First-principles data

## O at the asymmetric 22° grain boundary (10 -9 -1 7)/(5 -11 6 7) in hcp Ru, lowest arrangement found, 3.37 solute atoms per nm²
r2SCAN results
remark: a lower structure may exist
d_min(O-Ru): 1.93 angstrom
mean QTAIM charge of the O solute atoms: -0.96 e
mean atomic volume of the O solutes from Voronoi tessellation: 11.9 Å^3